Ti5Au2C3 (R-3m)
functional: r2SCAN meta-GGA
mean ε2 of the transitions between bands from 800 to 2500 nm: 44.4
mean absorption of a small sphere in water from 700 to 1350 nm: 5.4 μm² per μm³
mean absorption of a small sphere in water from 400 to 700 nm: 15.4 μm² per μm³

Bi$_{6}$NbO$_{12}$ (R$\bar{3}$)
functional: r2SCAN meta-GGA
mean ε2 of the transitions between bands from 800 to 2500 nm: 1.9
mean absorption of a small sphere in water from 700 to 1350 nm: 3.7 μm² per μm³
mean absorption of a small sphere in water from 400 to 700 nm: 1.5 μm² per μm³

MnIr$_{2}$ (Cm)
functional: r2SCAN meta-GGA
mean ε2 of the transitions between bands from 800 to 2500 nm: 66.5
mean absorption of a small sphere in water from 700 to 1350 nm: 3.2 μm² per μm³
mean absorption of a small sphere in water from 400 to 700 nm: 9.2 μm² per μm³

Ni$_{7}$PtSi$_{8}$ (P$\bar{1}$)
functional: r2SCAN meta-GGA
mean ε2 of the transitions between bands from 800 to 2500 nm: 16.2
mean absorption of a small sphere in water from 700 to 1350 nm: 7.5 μm² per μm³
mean absorption of a small sphere in water from 400 to 700 nm: 13.5 μm² per μm³

μ-Ta$_{7}$Fe$_{6}$
functional: r2SCAN meta-GGA
mean ε2 of the transitions between bands from 800 to 2500 nm: 60.6
mean absorption of a small sphere in water from 700 to 1350 nm: 3.6 μm² per μm³
mean absorption of a small sphere in water from 400 to 700 nm: 11.7 μm² per μm³

ZrMo7 (P4/mmm)
functional: r2SCAN meta-GGA
mean ε2 of the transitions between bands from 800 to 2500 nm: 42.5
mean absorption of a small sphere in water from 700 to 1350 nm: 3.6 μm² per μm³
mean absorption of a small sphere in water from 400 to 700 nm: 9.8 μm² per μm³

Ta$_{4}$Ni$_{2}$C (Fd$\bar{3}$m)
functional: r2SCAN meta-GGA
mean ε2 of the transitions between bands from 800 to 2500 nm: 35.7
mean absorption of a small sphere in water from 700 to 1350 nm: 4.83 μm² per μm³
mean absorption of a small sphere in water from 400 to 700 nm: 11.4 μm² per μm³

telluropalladinite (Pd$_{9}$Te$_{4}$)
functional: r2SCAN meta-GGA
mean ε2 of the transitions between bands from 800 to 2500 nm: 50.5
mean absorption of a small sphere in water from 700 to 1350 nm: 4.5 μm² per μm³
mean absorption of a small sphere in water from 400 to 700 nm: 20.7 μm² per μm³

Nb$_{2}$CrB$_{2}$ (P4/mbm)
functional: r2SCAN meta-GGA
mean ε2 of the transitions between bands from 800 to 2500 nm: 46.3
mean absorption of a small sphere in water from 700 to 1350 nm: 3.8 μm² per μm³
mean absorption of a small sphere in water from 400 to 700 nm: 10.5 μm² per μm³

hexavanadium tridecaoxide (V$_{6}$O$_{13}$) (C2/m)
functional: r2SCAN meta-GGA
mean ε2 of the transitions between bands from 800 to 2500 nm: 6.7
mean absorption of a small sphere in water from 700 to 1350 nm: 7.3 μm² per μm³
mean absorption of a small sphere in water from 400 to 700 nm: 8.9 μm² per μm³

Nb$_{2}$Fe$_{3}$Co (P6$_{3}$/mmc)
functional: r2SCAN meta-GGA
mean ε2 of the transitions between bands from 800 to 2500 nm: 49.9
mean absorption of a small sphere in water from 700 to 1350 nm: 3.8 μm² per μm³
mean absorption of a small sphere in water from 400 to 700 nm: 11.2 μm² per μm³